Calculated properties

## Pt6CuGdO8 (Pm-3, no. 200)
PBE+U results
formation energy per atom: -1.09 eV per atom